crystal  space group  method  magnetic moment per atom [μB per atom]
MoOS  R3m  r2SCAN+rVV10  0.00
VFeRuAl  F-43m  DFT (r2SCAN)  0.00
Na2ScIn3Te6  P-3m1  r2SCAN+rVV10  0.00
Ca2LuInTe4  Cmmm  DFT (r2SCAN)  0.00